DFT results

Formula & System & Method & Remark & est. post-escape outward K.E. of SiF2 (recoil energy 5.607 eV) [eV] & est. post-escape outward K.E. of SiF2 (recoil energy 5.669 eV) [eV] & est. post-escape outward K.E. of SiF2 (recoil energy 6.666 eV) [eV] \\
\hline
surface obtained by adding 5.1 HF units per nm² to clean Si(100) with p(2×2) dimer buckling & recoil ejection of SiF2 from the surface, COM kick to SiF2 along the outward normal, 2 Si-Si bonds to slab, group's Si at depth 1.37 Å from topmost atom, A_cell = 1.18 nm², T = 0 K & r²SCAN molecular dynamics & not checked against measurements & 0.20 & 0.29 & 1.64 \\